Formula  Case  Theory  Remark  xx component of the bulk stress tensor at equal strain (x along the 5.55 Å in-plane cell vector, positive for tension) [GPa]  Normal stress in the film plane at 90° to the 5.55 Å cell edge for bulk material under identical strain (compression negative) [GPa]  Magnitude of the in-plane shear stress along the 5.55 Å cell edge in the bulk crystal at the same strain [GPa]  Surface stress f$_{xx}$ (x along the 5.55 Å cell edge, tensile > 0) [N/m]  Surface stress τ transverse to the 5.55 Å unit-cell edge (τ > 0 tensile) [N/m]  Absolute value of the shear surface stress τ$_{xy}$ with x parallel to the 5.55 Å lattice vector [N/m]
substrate-free brookite-type TiO$_2$ film ((001) orientation, 6 cation layers)  ε$_∥$ = +2% (biaxial), both faces clean, (hkl) in the 9.2 × 5.4 × 5.1 Å setting  r2SCAN+rVV10  not checked against measurements  6.16  5.79  0.01  -1.37  -1.79  0.02